{"compound": "the reaction TiCl2* + H* → TiCl* + HCl* on Al-terminated Al3Ti(110)", "method": "r2SCAN+rVV10//rev-vdW-DF2", "remark": "the same calculation in rev-vdW-DF2 missed its lab check", "energy barrier measured from the isolated adsorbed reactants [eV]": 2.01}
{"compound": "β-Si3N4(0001) with 6.0 NH2 and 6.0 NH per nm²", "system": "band of the Si-N stretch of NH2 bonded to Si (mixed with the motion of the slab's own bonds; one mode per cell) at the reacting site before the step N-H* + SiH3(NiPr2) → N-SiH3* + HNiPr2, 1.5 nm² cell", "method": "rev-vdW-DF2", "remark": "not checked against measurements", "absolute IR intensity A per cell (E-field perpendicular to the surface) [km/mol]": 16}
{"compound": "Ge–H bond scission by HF₂⁻(aq) in the GeH(GeH₃)₂-H cluster model of germanium", "system": "no further explicit waters, etchant at 1 mol/L, direct path with no adduct", "method": "r2SCAN-D4/SMD//B3LYP-D4", "remark": "this method missed its lab check; the change with temperature is unreliable; with so few waters the separated reactants lie too high, so the etchant seems too reactive; ωB97M-V's barriers for Ge and SiGe are far above those from measured etch rates", "log10 of the reaction rate per bond in 1/s from the Eyring equation at 80 °C with 1 M etchant": -4.5}
{"compound": "bare Ru(0001) slab", "system": "surface Ru atom (bonded to 9 Ru, and to Cl of the adsorbate; level with the adsorbate-free surface's top heavy atom; one of 6 alike) beside reacted SOCl2 (split into OS (on Ru) and 2 × Cl (on Ru)), coverage 0.99 per nm²", "method": "r2SCAN on r2SCAN+rVV10 geometries", "remark": "other products may be lower", "ground-state partial charge on Ru from Bader analysis [e]": 0.08, "Ru Bader charge (core-hole state, incl. hole charge) [e]": -0.20, "CLS_max − CLS_min for Ru 3d5/2 over like atoms (initial state) [eV]": 0.06}
{"compound": "gallium(III) arsenide", "system": "F atom occupying an As lattice site (F_As), neutral, F relaxed off the site, like an interstitial beside a vacancy, 1e20 defects/cm³", "method": "PBEsol (partly with r2SCAN force constants) + T-matrix and Boltzmann transport", "remark": "the same calculation in r2SCAN missed its lab check", "lattice thermal conductivity at 300 K with a boundary scattering length of 20 nm [W/(m K)]": 4.24, "lattice thermal conductivity at 300 K with a boundary scattering length of 100 nm [W/(m K)]": 7.11, "lattice thermal conductivity at 300 K with a boundary scattering length of 1000 nm [W/(m K)]": 11.2}
{"compound": "amorphous WO₃, OH coverage 4.1 nm⁻² (native WOx model)", "system": "reaction SiMe3(NMe2) → SiMe3* + NMe2* (SiMe3(NMe2) = (dimethylamino)trimethylsilane), 1.46 nm² cell", "method": "HSE06-D3(BJ)//r2SCAN+rVV10", "remark": "not checked against measurements; one patch of a glass that a learned potential made", "ΔE_rxn (separated reactants → adsorbed products, surface annealed) [eV]": -1.10}
{"compound": "gallium(III) antimonide", "system": "Al atom occupying a Ga lattice site (Al_Ga), neutral", "method": "DFT-HSE06", "shortest Al–Sb distance around Al (×4) [angstrom]": 2.66, "force constant k of the Al–Sb stretch (4 nearest Sb atoms) [eV/Å²]": 5.6}
{"compound": "an isolated pair of neutral Y and Ru atoms", "system": "lowest electronic state found, head-on collision, by centre-of-mass energy", "method": "scalar-relativistic MP2", "remark": "not checked against measurements; less sure, as one determinant describes the pair poorly; far from CCSD(T), as second order isn't enough", "distance of closest approach at 1 eV [angstrom]": 1.604, "distance of closest approach at 3 eV [angstrom]": 1.564}
{"compound": "aqueous [TeO2(OH)]⁻", "system": "trigonal pyramidal, singlet", "method": "B3LYP-D4/C-PCM with no outer waters", "largest harmonic wavenumber [1/cm]": 3721}
{"compound": "the gas-phase dissociative ionization e⁻ + MnI(CO)3 → MnI(CO)2 + CO⁺ + 2 e⁻", "method": "B2GP-PLYP-D3(BJ)//ωB97X-D3(BJ)", "remark": "not checked against measurements; a ground state's spin is unsure; spin-contaminated", "thermodynamic threshold energy at 0 K [eV]": 15.75}
{"compound": "W substituting for one Nb atom at a depth of 4.6 Å in Nb(110)", "method": "RPBE on rescaled rev-vdW-DF2 geometries", "remark": "the same calculation in rev-vdW-DF2 missed its lab check on pure metals", "formation energy of substitutional W on the Nb site (referenced to the elemental solids) [eV]": -0.10}
{"compound": "gaseous CoOBr", "system": "name: bromooxocobalt", "method": "PBE0-D3(BJ)//ωB97X-D3(BJ)", "remark": "not checked against measurements", "adiabatic ionization energy (rearranged cation) [eV]": 10.14, "electron affinity at the fixed neutral geometry [eV]": 2.69, "adiabatic electron affinity [eV]": 2.72, "VDE of the anion [eV]": 2.81}
{"compound": "silicon dioxide", "system": "knocked-on oxygen atom, α-quartz structure, bonded to 2 Si, 180-atom cell at 0 K, kicked about 3° off [0001], 68° from pointing at a bonded neighbour, on a line that passes 1.2 Å from the O atom 3.0 Å ahead, one trajectory after a recoil of 14.3 eV", "method": "r2SCAN molecular dynamics", "instantaneous KE of the primary recoil (t = 27.98 fs) [eV]": 1.00, "instantaneous KE of the primary recoil (t = 41.48 fs) [eV]": 0.26, "instantaneous KE of the primary recoil (t = 63.83 fs) [eV]": 0.46, "instantaneous KE of the primary recoil (t = 93.43 fs) [eV]": 0.28, "instantaneous KE of the primary recoil (t = 138.43 fs) [eV]": 0.09, "instantaneous KE of the primary recoil (t = 209.68 fs) [eV]": 0.06}
{"compound": "H/Si(100)-(2×1) at 1 ML coverage (one H on each dimerized Si)", "system": "band of the antisymmetric C-H stretch of CH2 bonded to C and Si (mixed with the antisymmetric C-H stretch of CH2 bonded to two C; one mode per cell) at the reacting site after the step Si-H* + Si(nPr)(OMe)3 → Si-Si(nPr)(OMe)2* + MeOH, 1.2 nm² cell", "method": "rev-vdW-DF2", "remark": "the product may have lower forms", "mean length of the bonds involved in the stretch [angstrom]": 1.107}
{"compound": "germanium", "system": "N-Si pair (N_Ge–Si_Ge), at the measured lattice, charge 0, Cs symmetry, local vibrational mode: the 5th highest of 5", "method": "DFT-r2SCAN", "proportion of the vibrational mode's kinetic energy localised on the silicon of the defect": 0.54, "proportion of the vibrational mode's kinetic energy localised on the nitrogen of the defect": 0.16, "kinetic energy distribution (KED) fraction for one germanium atom 2.01 Å from the defect's nitrogen": 0.09, "kinetic energy distribution (KED) fraction for one germanium atom 2.00 Å from the defect's nitrogen": 0.08, "kinetic energy fraction of the mode localized on the larger contributor of the 2 Ge neighbors at 2.50 Å from the defect Si": 0.04, "lesser of the fractional contributions to the mode kinetic energy from the 2 Ge neighbours 2.50 Å away from the Si of the defect": 0.03}
{"compound": "self-trapped holes (a peroxide at charge +2) in amorphous Ga-Zn oxide (Ga:Zn = 2:1)", "system": "charge +2, as a peroxide ion, with O bonded to Ga at 1.91 Å, and O bonded to Ga at 1.93 Å, Ga at 1.93 Å", "method": "DFT-r2SCAN", "remark": "a learned potential made the glass; the holes would rather be in the valence band", "oxygen–oxygen bond length [angstrom]": 1.485, "harmonic wavenumber of the highest localised defect vibration (host immobilised) [1/cm]": 888, "mean Bader charge on those oxygen atoms [e]": -0.72}
{"compound": "an O vacancy in amorphous In-Ga oxide (In:Ga = 1:1)", "system": "mean over 8 sites with 3 In + 1 Ga around the O site", "method": "DFT-HSE06", "remark": "a learned potential made the glass; probably too shallow; leaves out levels buried in the valence band; some of its traps are shallow in r2SCAN, and may ionise in a larger cell", "EKS − E_CBM for the filled defect level, q = 0 [eV]": -1.11}
{"compound": "gaseous Co(CO)2(NO)(CNMe)⁻", "system": "doublet, anion of: dicarbonyl(methyl isocyanide)(nitrosyl)cobalt", "method": "ωB97X-D3(BJ)", "ZPE [eV]": 1.872}
{"compound": "Ir_5/ML-WS₂ (ML = monolayer)", "system": "lowest form found, unreacted with the surface", "method": "DFT-PBEsol", "remark": "the same calculation in r2SCAN+rVV10 missed its lab check; rests on an intact structure that is metastable against reacting with the surface", "E_3 + E_2 − EN (adsorbed clusters, N the total number of atoms) [eV]": 4.21}
{"compound": "gaseous Ta(OMe)2⁺", "system": "triplet, cation of: dimethoxotantalum", "method": "ωB97X-D3(BJ)", "remark": "a ground state's spin is unsure", "Hirshfeld charge of the tantalum atom [e]": 0.96, "Hirshfeld fragment charge of each methoxido ligand [e]": 0.02, "Hirshfeld spin density on Ta": 1.94, "sum of Hirshfeld atomic spin populations within each methoxy group": 0.03}
{"compound": "polar orthorhombic (Pca21) Hf0.5Zr0.5O2 with Al on 12.5% of the cation sites and F on 6.25% of the anion sites", "system": "stress-free, one quasi-random Hf14Zr14Al4O60F4 cell, single domain, axis 1 the long one and 3 along the polarization as counted from fluorite", "method": "DFT-r2SCAN", "remark": "not checked against measurements; a more distorted form of the stress-free polar phase is lower", "d33,f of a substrate-clamped film along the c axis [pm/V]": -5.27}
{"compound": "reaction Ti(N(CH3)2)2* + H* → Ti(N(CH3)2)* + HN(CH3)2* on N/Ti-terminated TiN(100)", "method": "rev-vdW-DF2", "remark": "the saddle is only one stage's, and another may be higher; DFT didn't follow the whole path", "d(Ti–N) at the transition state for the bond being cleaved [angstrom]": 3.68, "forming N-H bond distance at the TS [angstrom]": 1.03, "abs(ν_imag) at the TS, rigid slab [1/cm]": 108, "Bader charge on the adsorbate in the transition state (net) [e]": 0.09, "zero-point energy contribution to the forward activation barrier [eV]": 0.14}
{"compound": "the reaction AlHF2* → AlHF* + F* on Ir(111)", "method": "rev-vdW-DF2", "remark": "the barrier may be too low, as DFT didn't follow the whole path; the barrier may be far too high, as the path may not begin at the reactant's lowest pose", "d(Al–F) at the transition state for the bond being cleaved [angstrom]": 2.92, "abs(ν_imag) at the TS, rigid slab [1/cm]": 96, "Bader charge on the adsorbate in the transition state (net) [e]": 0.14, "zero-point energy contribution to the forward activation barrier [eV]": -0.04}
{"compound": "gaseous MnH(CO)4⁺", "system": "quartet, cation of: tetracarbonylhydridomanganese", "method": "B2GP-PLYP-D3(BJ)//ωB97X-D3(BJ)", "remark": "a ground state's spin is unsure", "E(sextet) − E(quartet) [eV]": 0.27, "electronic energy difference E(doublet) − E(quartet) [eV]": 0.12}
{"compound": "Si–Si oxidation reaction between the ClO⁻ anion and the Si(SiH₃)₂(OH)–SiH₃ molecular cluster model of silicon in water", "system": "3 further explicit waters, etchant at 1 mol/L, multistep oxidation", "method": "r2SCAN-D4/SMD//B3LYP-D4", "remark": "this method missed its lab check", "relative Gibbs energy of the pre-reactive complex (25 °C, separated reactants as zero) [kJ/mol]": 11.8, "Gibbs free energy of the first transition state (Si-O bond formation) relative to the separated reactants at 25 °C [kJ/mol]": 35.6, "intermediate Gibbs free energy w.r.t. reactants at infinite separation (unbroken bond, 25 °C) [kJ/mol]": 21.4, "Gibbs energy of the second transition state relative to the separated reactants (Si-O forms, Si-Si breaks and O-Cl breaks, 25 °C) [kJ/mol]": 14.8, "Gibbs free energy of the product complex relative to the separated reactants at 25 °C [kJ/mol]": -467.7}
{"compound": "binding of SO₄²⁻ to [Ag(H₂O)₅]⁺ in water to give [Ag(SO₄)(H₂O)₃]⁻ and 2 H₂O", "system": "ligand, in any protonation state: sulfate", "method": "DLPNO-CCSD(T)/CBS//B3LYP-D4 plus ωB97M-V/SMD solvation with no outer waters", "remark": "the same calculation in ωB97M-V/SMD missed its lab check; the method's mean absolute error on like measurements is 9.5 log units; a structure keeps a stray imaginary mode", "log10 of the stability constant at 25 °C": 7.5}
{"compound": "missing N atom near the interface of a Si₃N₄ film on Si(001)", "system": "3.7 Å into the amorphous Si3N4 from interface 1, at a site bonded to 3 Si", "method": "DFT-HSE06", "remark": "one site in one model; this method missed its lab check; includes rebonding", "mass-weighted atomic displacement on charge capture or emission, ΔQ (+1/0) [amu^½ Å]": 6.0}
{"compound": "amorphous InGaZnO_x (In/Ga/Zn molar ratio 1/3/2)", "system": "Zn atom (bonded to 4 O; 3.50 Å from the defect) (the lower in shift of 2 such) at an O vacancy holding one H (charge -1; as H on metal; the missing O was bonded to 3 Ga; nearest metals Ga at 1.4 Å, In at 2.1 Å, Zn at 2.4 Å, Ga at 3.3 Å and Ga at 3.4 Å)", "method": "DFT-r2SCAN", "remark": "not checked against measurements; a learned potential made the glass; metals trap two of the electrons, and in HSE06 such forms are almost never as stable as charge +1; without the cell's charged background, about 0.2 eV higher per unit of positive charge; with the core hole its sign may differ", "initial-state contribution to the Zn 1s binding energy shift from the average over Zn atoms in the defect-free film [eV]": -0.29, "initial-state zinc 1s core-electron binding energy minus that of the same atom without the defect [eV]": -0.04}
{"compound": "aqueous Si-N acid hydrolysis of Si(NH₂)(OH)₂-NH₂ (SiN cluster model) with H₃O⁺", "system": "3 further explicit waters, etchant at 1 mol/L, an alternative to the lowest path found, associative path", "method": "r2SCAN-D4/SMD//B3LYP-D4", "remark": "this method missed its lab check; ωB97M-V's Si-N barriers are far below those from measured etch rates", "effective activation Gibbs energy at 25 °C (maximum rise above the lowest preceding minimum, reactants included) [kJ/mol]": 31.7}
{"compound": "NH₂ adsorbed on (110)-oriented molybdenum after prior adsorption of 1.7 C₅H₅ groups per nm²", "system": "1.75 nm² cell", "method": "optB88-vdW//rev-vdW-DF2", "remark": "the same calculation in rev-vdW-DF2 missed its lab check on clean surfaces; the clean surface's cell may differ in width", "coverage-induced change in adsorption energy from the clean surface (positive if weaker) [eV]": 0.09}
{"compound": "Pt(CO)* dissociation into Pt* and CO* on Si-terminated PtSi(011) (b < a < c setting)", "method": "harmonic transition-state theory on r2SCAN+rVV10//rev-vdW-DF2", "remark": "the same calculation in rev-vdW-DF2 missed its lab check on barriers", "log₁₀ of the forward rate constant kf (s⁻¹) at 200 °C": -4.5, "log₁₀ of the forward rate constant kf (s⁻¹) at 300 °C": -1.5, "log₁₀ of the forward rate constant kf (s⁻¹) at 400 °C": 0.6, "log10(k_rev/s⁻¹) at 300 °C, per site at unit coverages": 11.5}
{"compound": "monoclinic (P21/c) HfO2", "system": "clamped to the polar phase's (011) plane at +1% biaxial strain, in its own lowest orientation", "method": "DFT (LDA)", "remark": "not checked against measurements", "pseudocubic lattice parameter, shortest axis [angstrom]": 4.917, "median of the three pseudocubic lattice parameters [angstrom]": 5.184, "longest edge of the pseudocubic cell [angstrom]": 5.234}